Calculated properties

| Crystal | Space group | Case | lab value | Method | Remark | Result |
|---|---|---|---|---|---|---|
| SnPtS4 | P2/m | +1% biaxial strain in the (100) plane, other dimensions held | - | PBE+D3(BJ) | - | mean nearest-neighbour distance 2.438 Å; shortest Pt–X distance (X in the first shell) 2.411 Å; longest center-to-vertex distance in the Pt coordination polyhedron 2.414 Å |
| monoclinic HfO2 | P2_1/c, #14 | shear strain of +3.6% between the [100] and [010] directions | - | PBE | - | mean nearest-neighbour distance 2.076 Å; shortest Hf–X distance (X in the first shell) 2.020 Å; longest center-to-vertex distance in the Hf coordination polyhedron 2.295 Å |
| Na2ZnVO4 | P-6m2, #187 | - | - | PBE | - | net magnetic moment μ 0.03 μB per atom |
| Na3Hg2 | P4/mbm, #127 | - | Na3Hg2 (P42/mnm): formation enthalpy -96 kJ/mol (298 K) | r²SCAN | doubtful: it includes the strain energy of another functional's geometry | ΔEf -0.20 eV per atom |
| Y2Sc4AlN7 | R3m, #160 | - | - | PBE | - | average volume per atom 12.0 Å^3/atom |
| Ta2TiC3 | Immm, #71 | - | - | PBE | - | lattice constant a 3.136 Å; lattice parameter b 4.437 Å; unit cell dimension c 9.406 Å; calculated density 11.31 g cm⁻³; mean nearest-neighbour distance 2.204 Å; shortest Ti–X distance (X in the first shell) 2.202 Å |
| NaCl-type HfC | - | shear strain of +3.38% between the [001] and [110] directions | - | PBE | - | calculated bandgap energy 0.00 eV |
| anduoite (RuAs2) | - | +1.5% [010] uniaxial strain | - | PBEsol | - | longest center-to-vertex distance in the Ru coordination polyhedron 2.471 Å; mean lateral strain ε_lat -0.272 % |
| B2 WMo | Pm-3m | -4.5% uniaxial strain along [111] | - | PBE | - | lowest optical phonon frequency at Γ (imaginary shown as negative) 173.6 cm^-1 |
| open-framework Si (Si24) | - | - | Si (Fd-3m): shear modulus 66.6 GPa (isotropic aggregate from single-crystal elastic data), Young's modulus 161 GPa (polycrystal, approximate value), longitudinal speed of sound 8.43 km/s (approximate, anisotropic); Si (diamond, Fd-3m): Poisson's ratio 0.22 (single crystal), Knoop hardness 1150 kgf/mm² (300 K) | PBE | - | polycrystalline shear modulus in the Voigt-Reuss-Hill approximation 47.24 GPa; E_VRH 117.7 GPa; Hill-averaged Poisson ratio 0.246; Vickers hardness HV from an empirical formula 7.134 GPa; vL (polycrystal) 8.148 km s⁻¹ |
| RuRhCo2Al4 | Pmm2, #25 | - | - | PBEsol | - | electronic DOS in a window of about ±0.4 eV centered on the Fermi energy 0.398 states/eV per atom |
| rocksalt InN | - | - | InN (P63mc): Debye temperature 660 K (calorimetric, fit over narrow temperature range, heat capacity Debye fit) | PBEsol | - | vL (polycrystal) 6.123 km s⁻¹; speed of sound (shear waves, polycrystal) 3.510 km s⁻¹; Debye characteristic temperature from elastic data 499.3 K |